At the r2SCAN ΔSCF on r2SCAN+rVV10 geometries level, an N atom (in C10H31N5Ta; bonded to 2 C and Ta; one of 3 alike) of reacted Ta(NMe2)5 (turned into C10H31N5Ta (with H from the slab, on Ga and O)) on InGaZnO4 (amorphous, 6.9 surface OH per nm²) (0.86 nm⁻² coverage) (remark: not checked against measurements; one small patch, and a learned potential made the glass; the surface is metastable, as it has a lower form; other products may be lower) shows a N 1s binding energy shift with respect to N bonded to 2 C and Ta in gaseous pentakis(dimethylamido)tantalum, average of 5 such atoms of 0.06 eV, an initial-state contribution to the N 1s core-level binding-energy shift relative to N bonded to 2 C and Ta in gaseous Ta(NMe2)5, averaged over 5 such atoms of 0.97 eV and a final-state contribution to the N 1s core-level shift vs. N bonded to 2 C and Ta in gas-phase Ta(NMe2)5, averaged over 5 such atoms of -0.91 eV.
According to HSE06 ΔSCF on r2SCAN+rVV10 geometries, an N atom (in C8H19N2Si; bonded to C and Si, and to Si of the surface; N-C 1.53 Å, N-Si 1.84 Å, N-surface Si 1.77 Å) of reacted SiH2(NHtBu)2 (split into C8H19N2Si (on N and Si), H (on Si) and 2 × H (on N)) on bare β-Si3N4(0001) (coverage 0.67 per nm²) (remark: not checked against measurements; the surface is metastable, as it has a lower form; other products may be lower) has a core-level N 1s binding-energy shift (relative to N bonded to H, C and Si in gaseous SiH2(NHtBu)2) of -0.20 eV.
According to r2SCAN ΔSCF on r2SCAN+rVV10 geometries, an N atom (bonded to H, and to Si of the surface) of intact adsorbed NH on hydrogen-passivated Si0.5Ge0.5(100)-2×1 surface (one H on each dimer atom) (0.82 nm⁻² coverage) (remark: not checked against measurements; one random arrangement of the alloy; at best metastable, as a reacted form is lower; a bond of the surface opens) has a XPS chemical shift of N 1s vs. N bonded to 3 H in NH3(g) of -4.95 eV, a N 1s binding-energy shift excluding final-state relaxation, relative to N coordinated to 3 H in gaseous NH3 of -0.53 eV and a final-state contribution to the N 1s core-level shift relative to N bonded to 3 H in gas-phase NH3 of -4.42 eV.
At the r2SCAN ΔSCF level, the complex formed by beryllium incorporated on the aluminum sublattice and hydrogen at an interstitial site in aluminum nitride (charge 0, atom: N with 1 Be at 1.72 Å and 3 Al at 1.89 Å, 1.7 Å from the defect) (remark: such values missed their lab check) shows a N 1s BE shift vs. pristine crystal of -0.21 eV, an initial-state term of ΔEB(N 1s) (defective minus perfect crystal) of -0.17 eV and a final-state relaxation contribution to the N 1s BE shift from the perfect-lattice value of -0.04 eV.
According to PBEsol ΔSCF on HSE06 geometries, an N atom (bonded to 3 Si at 1.77 to 1.81 Å; 4.6 Å from the defect's centre; 5.2 Å into the amorphous Si3N4 from the other interface) at an N vacancy (charge 0; spin moment 1 μB; 6.2 Å into the amorphous Si3N4 from the interface) in a stack of SiO2 on Si3N4 (remark: atoms' shifts narrowly missed their lab check; one small model of the interface; the mean of any spin-split line) has a N 1s BE shift (reference: mean peak position inside the amorphous Si3N4, defect absent) of 0.46 eV.
According to r2SCAN ΔSCF on r2SCAN+rVV10 geometries, an N atom (in C6H18N3Sn; bonded to 2 C and Sn, and to Si of the surface; N-C 1.49 Å, N-Sn 2.30 Å, N-surface Si 1.89 Å) of reacted Sn(NMe2)4 (split into C6H18N3Sn (on Ni and Si) and C2H6N (on Si)) on clean NiSi(010) (Pnma setting, b the shortest axis) (0.44 nm⁻² coverage) (remark: not checked against measurements; the thin slab distorts; the surface is metastable, as it has a lower form; other products may be lower) has a work-function-corrected N 1s binding energy shift (adsorbate-free surface Φ added) from N bonded to 2 C and Sn in tetrakis(dimethylamido)tin(IV) vapour of 0.80 eV, a ΔEB(N 1s), initial-state part (vs. N bound to 2 C and Sn in gas-phase Sn(NMe2)4, adsorbate-free surface WF added) of 2.96 eV and a final-state (screening) part of the N 1s shift (relative to N bonded to 2 C and Sn in gaseous Sn(NMe2)4, after adding the adsorbate-free surface's work function) of -2.16 eV.
According to r2SCAN ΔSCF on HSE06 geometries, an N atom (bonded to 2 Al at 1.80 to 1.81 Å and 1 Ga at 1.84 Å; 0.0 Å from the defect's centre; 0.9 Å into the Al0.25Ga0.75N from the interface at the N face (000-1) of Al0.25Ga0.75N) at an N dangling bond (backed by two Al and one Ga) (charge -1; 0.9 Å into the Al0.25Ga0.75N from the interface at the N face (000-1) of Al0.25Ga0.75N) in a stack of Al0.25Ga0.75N with Si3N4 films on its polar faces (remark: atoms' shifts narrowly missed their lab check; one small model of the interface) has a N 1s core-level shift (CLS) referenced to the same atom in the defect-free cell of -2.93 eV.
At the r2SCAN ΔSCF level, an N atom (bonded to 6 Ti at 2.06 to 2.13 Å; 3.5 Å from the defect's centre; 2.1 Å into the electrode from the electrode's outer plane) at interstitial H (3.2 Å into the electrode from the electrode's outer plane) in a stack of amorphous HfO2 between TiN(001) electrodes (remark: atoms' shifts narrowly missed their lab check; one small model of the interface; the stack has a lower, rebuilt form) shows a N 1s core-level shift (CLS) referenced to the same atom in the defect-free cell of -0.07 eV.